{"compound": "Nb2Al3 intermetallic", "space_group": "C2/m", "system": "(100) surface, film thickness 6.9 Å", "method": "PBEsol", "surface energy σ [J/m2]": 1.9}
{"compound": "V4Ru4Ni5 intermetallic", "space_group": "I4/m", "method": "r2SCAN+rVV10", "calculated E_gap [eV]": 0.0}
{"compound": "Al4Ga2AsSb5", "space_group": "P3m1", "system": "neutral vacancy on the aluminum sublattice (site 2 of 4), 36-atom simulation cell, with respect to the elemental phases", "method": "r²SCAN", "E_f [eV]": 2.7}
{"compound": "Pt2Au intermetallic", "space_group": "I4/mmm", "system": "(110) surface, film thickness 4.0 Å", "method": "BEEF-vdW", "work function Φ [eV]": 5.8}
{"compound": "TaWIr3Co3 intermetallic", "space_group": "Amm2", "system": "manganese-on-iridium substitution (site 1 of 2), 1/12 substitution", "method": "r²SCAN", "a [Å]": 4.271, "lattice constant b [Å]": 5.378, "c-axis length [Å]": 9.145, "mean dopant–neighbour distance over the 12 closest atoms [Å]": 2.618, "volume change per atom [%]": -0.865}
{"compound": "CoAg2Al2", "space_group": "R3m", "system": "(11-20) surface, 5.6 Å film", "method": "MACE-MPA-0 (machine-learned potential)", "surface energy σ [J/m2]": 0.9}
{"compound": "MgSc2Sn2", "space_group": "P4/mbm", "method": "HSE06", "density of states N(E) averaged over approximately EF ± 0.4 eV [states/eV per atom]": 0.328}
{"compound": "Au2CuSn3 intermetallic", "space_group": "P312", "system": "neutral antisite copper on the gold sublattice (next to 2 Cu and 6 Sn), 36-atom simulation cell, with respect to the elemental phases", "method": "PBEsol", "E_f [eV]": 0.3}
{"compound": "Ti3Pb", "space_group": "Cmcm", "method": "PBEsol", "mean atomic volume [Å3/atom]": 18}
{"compound": "CaNbRh2 intermetallic", "space_group": "P4/mmm", "method": "rev-vdW-DF2", "density of states N(E) averaged over approximately EF ± 0.2 eV [states/eV per atom]": 0.840, "mean carrier speed at the Fermi energy [10⁵ m/s]": 2.665}
{"compound": "Pd2SeS", "space_group": "P42", "method": "PBEsol", "mean atomic volume [Å3/atom]": 18}
{"compound": "magnesium cadmium zinc sulfide (MgCdZnS3)", "space_group": "P63mc", "system": "(10-10) surface, film thickness 3.4 Å", "method": "HSE03", "calculated E_gap [eV]": 2.2}
{"compound": "MgY5Sc4", "space_group": "P4/mmm", "system": "(110) surface, 4.9 Å film", "method": "MACE-MPA-0 (machine-learned potential)", "surface energy σ [J/m2]": 0.8}
{"compound": "Bi2O2Se", "space_group": "I4/mmm", "system": "Si substituting for Se, 1 in 5", "method": "r²SCAN", "net magnetic moment of the simulation cell (spin only) [μ_B]": 2}
{"compound": "Ti5Ir3", "space_group": "P4/mmm", "method": "revTPSS", "density of states N(E) averaged over approximately EF ± 0.4 eV [states/eV per atom]": 0.751}
{"compound": "CsAsH2", "space_group": "Cm", "method": "PBEsol", "min. optical phonon freq. at Γ (imag. as negative) [1/cm]": 63.55}
{"compound": "MgZnIn2Si2N6", "space_group": "P1", "method": "r²SCAN", "remark": "doubtful", "mh* (harmonic average over directions) [m₀]": 0.905}
{"compound": "barium gallium silicide (Ba2Ga3Si)", "space_group": "Fmmm", "method": "HISS", "density of states N(E) averaged over approximately EF ± 0.4 eV [states/eV per atom]": 0.316}
{"compound": "aluminum carbide (Al4C3)", "space_group": "C2/m", "method": "LAK", "median optical excitation energy [eV]": 6.712}
{"compound": "Co3PdNi2 intermetallic", "space_group": "P3m1", "system": "(11-20) surface, film thickness 7.6 Å", "method": "HSE06", "remark": "doubtful: the cells may be in different spin or electronic states, so their differences needn't come from the stated change", "density of states N(E) averaged over approximately EF ± 0.2 eV [states/eV per atom]": 0.221, "spin polarisation of the electronic states near the Fermi level [%]": 12.32}
{"compound": "HfZrTi2O8", "space_group": "I-4", "method": "r²SCAN", "calculated E_gap [eV]": 3.6}
{"compound": "zinc telluride (ZnTe)", "space_group": "P6422", "system": "beryllium-on-zinc substitution, 1/12 substitution", "method": "GW (G₀W₀@r2SCAN)", "calculated largest energy gap near the Fermi level [eV]": 1.544, "calculated gap between the highest occupied and lowest unoccupied levels [eV]": 1.544, "measured": "undoped ZnTe (cubic, F-43m): band gap = 2.28 eV (300 K, direct)"}
{"compound": "ZnGeO3", "space_group": "Pnma", "system": "platinum-on-zinc substitution, 1/8 substitution", "method": "r2SCAN+rVV10", "substitution energy E_sub [eV]": 5.2}
{"compound": "Sr2CuO3", "space_group": "Immm", "system": "Gd substituting for Sr, 1 in 10", "method": "HSE06", "density of states N(E) averaged over approximately EF ± 0.4 eV [states/eV per atom]": 0.050, "spin polarisation of the electronic states near the Fermi level [%]": -86.38, "net magnetic moment of the simulation cell (spin only) [μ_B]": 7, "maximum spin magnetic moment on a single atom [μ_B]": 6.946}